First-principles data

Task: estimate the revPBE result for Ga6P5As (space group P3m1) (-1% biaxial strain in the (0001) plane).
Answer: E_strained − E_unstrained 2.446 meV atom⁻¹ and ⟨σ∥⟩ (tension positive) -1.816 GPa

Task: estimate the GFN1-xTB (tight binding) result for trigonal ordered In₀.₇₅Ga₀.₂₅N (space group No. 156) (under biaxial strain of -1% in the (0001) plane).
Answer: E_strained − E_unstrained 1.448 meV atom⁻¹ and ⟨σ∥⟩ (tension positive) -1.460 GPa

Task: estimate the PBE result for cubic ScSb (space group No. 225) (under 16 GPa pressure).
Answer: density of electronic states g(E) within roughly 0.2 eV on either side of the Fermi level 0.177 states/eV per atom and mean Fermi velocity ⟨vF⟩ 7.822 10⁵ m/s

Q: What does LAK give for Ba2LaTaO6 (space group C2/m) (-1% biaxial strain in the (001) plane)?
A: The theoretical min. direct gap is 4.528 eV.

Task: estimate the r2SCAN result for monoclinic GeC₃O₈ (space group No. 5) (+3% uniaxial deformation along [100], cell otherwise fixed).
Answer: effective mass of electrons 0.87 mₑ

Task: estimate the PBE result for CdHgZn2Se4 (space group P3m1).
Answer: lattice parameter a 4.218 Å, c 13.94 Å, density 5.870 g/cm3, mean nearest-neighbour (NN) spacing 2.543 Å, minimum first-shell coordination distance d_min of Hg 2.670 Å and longest Hg–neighbour distance in the first coordination sphere 2.679 Å

Q: What does PET-OMat-S (machine-learned potential) give for trigonal NbSi₃C₄ (space group No. 156)?
A: The Voigt–Reuss–Hill shear modulus is 103.9 GPa, the Young's modulus E in the Hill approximation is 264.7 GPa, the c11 is 388.1 GPa, the c12 is 109.5 GPa, the c13 is 78.76 GPa and the c33 is 446.2 GPa.

Task: estimate the PET-OMAD-S (machine-learned potential) result for Ga4PAs3 (space group R3m) (-1.5% uniaxial strain along [0001]).
Answer: E_strained − E_unstrained 1.863 meV atom⁻¹ and σ_uniaxial (tensile > 0) -1.829 GPa

Q: What does WC give for hexagonal Os₄HgPb (space group No. 187)?
A: The density of electronic states g(E) within roughly 0.2 eV on either side of the Fermi level is 1.531 states/eV per atom, the spin polarisation near the Fermi level is 1.81 % and the max. atomic spin moment ms is 0.107 μ_B.

Task: estimate the LDA result for rock-salt ZnO (space group Fm-3m) (+1.5% biaxial strain in the (001) plane).
Answer: E_strained − E_unstrained 3.970 meV atom⁻¹ and ⟨σ∥⟩ (tension positive) 4.342 GPa

Task: estimate the HSE06 result for trigonal PbGeCO (space group No. 156).
Answer: theoretical bandgap energy 0.0 eV

Q: What does PBEsol give for hexagonal Zn₂Al₂O₅ (space group No. 194) (under biaxial strain of -1% in the (10-10) plane)?
A: The theoretical bandgap energy is 2.1 eV.